Computed values

LAK with a full core hole on r2SCAN geometries run on a-InGaZnO₄ at a low density of 5.24 g/cm³, O atom (neighbours Zn at 1.84 Å (which has 3 O), Ga at 1.85 Å (4 O), Zn at 1.89 Å (3 O); 2.8 Å from the defect) at an O vacancy (charge +2; the missing O was bonded to 1 In and 3 Zn; nearest metals In at 2.2 Å, Zn at 2.3 Å, Zn at 2.4 Å, Zn at 2.5 Å and Ga at 3.6 Å) (remark: such values missed their lab check; a learned potential made the glass; includes a lasting rearrangement of the glass) finished: O K-edge XANES onset shift (same atom, with defect minus without) = -0.04 eV, centre-of-gravity shift of the O K-edge absorption spectrum with respect to the same atom in the defect-free cell = 0.06 eV